| crystal | symmetry | functional | plasma frequency [eV] | rms Fermi velocity [×10⁵ m/s] | resistivity times mean free path [×10⁻¹⁶ Ω m²] | lowest plasma frequency [eV] | highest plasma frequency [eV] | resistivity times mean free path along best axis [×10⁻¹⁶ Ω m²] |
|---|---|---|---|---|---|---|---|---|
| Ir$_{3}$CoCa$_{2}$Ge$_{4}$ | P$\bar{4}$m2 | r²SCAN | 3.48 | 4.41 | 19.2 | 1.89 | 4.05 | 14.5 |